Simulation summary

δ-MoN (P63mc) by PBEsol+DMFT → largest long-lived d-shell local moment in the paramagnetic state 0.089 μ_B, largest instantaneous d-shell moment m_inst 1.655 μ_B
La4Ba (I4/mmm), (101) facet, d_slab = 11.0 Å by HSEsol → work function Φ 2.8 eV
Sc4Ta2B3C (P1) by PET-OMat-S (machine-learned potential) → θ_D^el 435.3 K
RuPd5Pt3 (Imm2) by r2SCAN (remark: doubtful: the cells may be in different spin or electronic states, so their differences needn't come from the stated change) → average volume per atom 15 Å³ per atom
Al3PtY3Ge2 (P-62m), Ge_Al^0, 27-atom cell, chemical potentials of the pure elements by r2SCAN → energy of formation 0.8 eV
Al3MnSc3Si2 (P-62m) by PBEsol (remark: not the ground state; without LO-TO splitting) → maximum zone-center phonon frequency (no LO-TO splitting) 370 1/cm
Ag2HgGeSe2Te2 (Fmm2), (110) surface, 9.2 Å film by GAM (remark: doubtful: it includes the strain energy of another functional's geometry) → γ_surf 0.2 J/m2
CsRbPb2Bi2 (Imm2), (010) surface, 7.0 Å film by HSE06 → γ_surf 0.1 J/m2
La4H8BrCl3 (Pm) by rev-vdW-DF2 → m_h* (harmonic average over directions) 0.549 mₑ, ΔE_mix vs. R-3m LaH2Br and R-3m LaH2Cl 0.669 meV atom⁻¹
Zr4N5 (C2/m), (001) surface, 20.4 Å film by HSEsol → electronic density of states near the Fermi level (within about 0.2 eV) 0.164 states/eV per atom
Co6IrTi (P4/mmm), Ag_Ir, on 1 of 4 sublattice sites by PBEsol → substitution energy 1.5 eV
Pt2CoRh (R-3m) by HSE06 (remark: doubtful: the cells may be in different spin or electronic states, so their differences needn't come from the stated change) → spin polarisation in the vicinity of the Fermi level -12.11 %
Bi2Na5Cs (P3m1) by mTASK → m_h* (harmonic average over directions) 0.948 mₑ
Bi5Y6Te (C2/m), (010) facet, d_slab = 13.2 Å by r2SCAN → γ_surf 1.1 J/m2
GaPt2Ti (P63/mmc), (10-10) facet, d_slab = 7.3 Å by PET-OMat-S (machine-learned potential) → γ_surf 1.9 J/m2
WNbHfC3 (P3m1), (11-20) facet, d_slab = 6.3 Å by HSE06 (remark: doubtful: it includes the strain energy of another functional's geometry) → γ_surf 3.2 J/m2
Cu3TlSe2, slab model of the (100) surface, ≈14 Å thick, Se → S substitution at the outermost Se sites by HSE12s → calculated lowest direct band-gap energy E_dir 1.128 eV
Al2Ir6B, slab model of the (111) surface, approximately 9 Å thick, indexed in the ordered unit cell, with In on the outermost Al sites by r2SCAN → electronic density of states near the Fermi level (within about 0.2 eV) 0.816 states/eV per atom
SnCdSb2, slab model of the (110) surface, ≈14 Å thick, Sb → P substitution at the outermost Sb sites by PBEsol → calculated lowest direct band-gap energy E_dir 0.444 eV
Zr3GeO8 (I-42m), Se substituting for Ge, 1 in 4 by HSE06 → unit-cell parameter a 5.034 angstrom, c-axis length 10.46 angstrom, average nearest-neighbor distance at the 4-coordinate dopant site 1.898 angstrom, ΔV_atom/V_atom 1.337 %
Ni2Mo (P6/mmm), (10-11) facet, d_slab = 10.2 Å by r2SCAN+rVV10 → electronic density of states near the Fermi level (within about 0.2 eV) 0.941 states/eV per atom
cassiterite (stannic oxide), (101) facet, d_slab = 13.3 Å by HSEsol → calculated lowest direct band-gap energy E_dir 2.248 eV; vs measured: SnO2 (P42/mnm): band gap 3.6 eV (n-type)
HCdOF, (010) film, about 11 Å thick (on the ordered crystal's own axes), with Cl for the outermost F by HSE06 → calculated band gap 3.5 eV
CuPd6Fe2 (Fmmm) by PET-OMat-S (machine-learned potential) → lowest optical phonon frequency at Γ (imaginary shown as negative) 105.8 1/cm
Au2RhSc (I4/mmm) by PBEsol+DMFT → largest long-lived d-shell local moment in the paramagnetic state 0.055 μ_B, largest instantaneous d-shell moment m_inst 1.133 μ_B
Mo2V7 (C2/m), (100) facet, d_slab = 13.5 Å by PBEsol → electronic density of states near the Fermi level (within about 0.2 eV) 1.336 states/eV per atom
Al3CuPt2 (P-4m2), Ga_Al (next to 4 Pt), on 1 of 12 sublattice sites by PBEsol → electronic density of states near the Fermi level (within about 0.4 eV) 0.387 states/eV per atom
Al7P4As3 (Cm), V_Al^0 (site 4 of 7), 42-atom cell, chemical potentials of the pure elements by LDA (remark: doubtful: it includes the strain energy of another functional's geometry) → energy of formation 5.4 eV
Zr3Hf3CN3 (Cm) by HISS → electronic density of states near the Fermi level (within about 0.4 eV) 0.306 states/eV per atom
4Hb-TaS2 (P63/mmc), Se substituting for S (site 1 of 2), 1 in 24 by r2SCAN+D3(BJ) → electronic density of states near the Fermi level (within about 0.4 eV) 0.505 states/eV per atom
InAlW2O8 (C2/c) by CHGNet 0.3.0 (machine-learned potential) → B_0 166 GPa
FeCo (Pm-3m), (110) facet, d_slab = 9.9 Å by LDA (VWN) → electronic density of states near the Fermi level (within about 0.2 eV) 0.748 states/eV per atom, spin polarisation in the vicinity of the Fermi level -57.05 %, largest local magnetic moment (spin contribution) 2.784 μ_B